DFT results

r2SCAN shifted to the HSE06 gap gives YAgSeS (Cmm2) a refractive index at 589 nm (along a) of 2.91, a refractive index at 589 nm (along b) of 2.96 and a refractive index at 589 nm (along c) of 2.90.

r2SCAN+rVV10 shifted to the HSE06 gap predicts that monoclinic Rb₄Au₂IBr (P2/m) has a refractive index at 589 nm (perpendicular to the ab plane) of 1.97, a refractive index at 589 nm (along b) of 2.00 and a refractive index at 589 nm (along a) of 2.00.

r2SCAN+U shifted to the HSE06 gap gives monoclinic Ag₂NiSnF₈ (P2/m) a refractive index at 589 nm (at 33° from a) of 1.56, a refractive index at 589 nm (along b) of 1.60 and a refractive index at 589 nm (at 35° from c) of 1.60.

r2SCAN shifted to the HSE06 gap predicts that rhombohedral Li₂BiIO₆ (R-3) has a refractive index at 589 nm (across c) of 2.10 and a refractive index at 589 nm (along c) of 2.23.

r2SCAN shifted to the HSE06 gap predicts that rhombohedral Sr₃CaIrO₆ (R-3c) has a refractive index at 589 nm (across c) of 1.25 and a refractive index at 589 nm (along c) of 1.49.

r2SCAN+rVV10 shifted to the HSE06 gap predicts that monoclinic SnF₄ (tin tetrafluoride) (P2₁/c) has a refractive index at 589 nm (at 9° from c) of 1.49, a refractive index at 589 nm (along b) of 1.50 and a refractive index at 589 nm (nearly perpendicular to the bc plane) of 1.54.

r2SCAN+U shifted to the HSE06 gap gives rhombohedral CoGaCr₂O₆ (R3) a refractive index at 589 nm (across c) of 2.34 and a refractive index at 589 nm (along c) of 2.36.

r2SCAN+rVV10 shifted to the HSE06 gap gives triclinic C₁₂H₁₃NO₅ (P-1) a refractive index at 589 nm (at 40° from a) of 1.51, a refractive index at 589 nm (at 14° from c) of 1.88 and a refractive index at 589 nm (at 52° from a) of 2.05.